Calculated properties

Formula & System & Method & Remark & Distance from the projectile to its nearest atom (at 0.8 fs) [Å] & Distance from the projectile to its nearest atom (at 5 fs) [Å] & Distance from the projectile to its nearest atom (at 9.2 fs) [Å] & Distance from the projectile to its nearest atom (at 13.4 fs) [Å] & Distance from the projectile to its nearest atom (at 17.8 fs) [Å] & Distance from the projectile to its nearest atom (at 18.6 fs) [Å] \\
\hline
amorphous Si3N4 with NH2 and NH (rearranged configuration) & one impact of a neutral 50 eV Ar atom, incident at 75° from the normal, on a line that passes 0.93 Å from H 0.8 Å below the top and 1.55 Å from N 1.4 Å below the top, slab at 0 K, depths below the host's highest atom, negative above it & r²SCAN molecular dynamics & one trajectory, not a mean; a learned potential made the glass & 3.02 & 2.61 & 2.03 & 1.60 & 1.65 & 1.72 \\